First-principles data

r²SCAN+U predicts that MnVOF$_5$ [No. 1] has an E$_f$ of -2.82 eV/atom.
r²SCAN+rVV10 gives KScSe2 [R-3m] an E$_f$ of -1.89 eV/atom.
r²SCAN+rVV10 gives NaFeWO$_5$ [No. 19] an E$_f$ of -2.06 eV/atom.
DFT-r2SCAN gives CaIrAs [P213] an E$_f$ of -0.85 eV/atom.
DFT-r2SCAN gives Ba$_2$YbBiO$_6$ [No. 148] an E$_f$ of -2.57 eV/atom.
DFT-PBE predicts that potassium tetrafluoromanganate(III) (KMnF$_4$) [No. 148] has an E$_f$ of -2.62 eV/atom.
DFT-PBE gives TiVSn [No. 164] an E$_f$ of -0.14 eV/atom.
DFT-r2SCAN gives ScHfCoAs$_2$ [No. 160] an E$_f$ of -1.05 eV/atom.